Within r²SCAN, TiB2 [P6/mmm] (AlB2-type structure, in tension along [2-1-10], other stresses relaxed) is found to have an effective elastic modulus of the slowest sound wave at tensile strain ε = 15% of 109.6 GPa and an effective elastic modulus of the slowest sound wave at tensile strain ε = 17.5% of 21.0 GPa.
Al3Sc [Pm-3m] (L12 structure, under a constant hydrostatic pressure of 4 GPa, in shear on (111) along [11-2], other stresses relaxed, stress and strain counted from the hydrostatic state) was studied in r²SCAN, where its stiffness of the softest long-wavelength acoustic mode at a shear strain of 17.5% equals 10.4 GPa.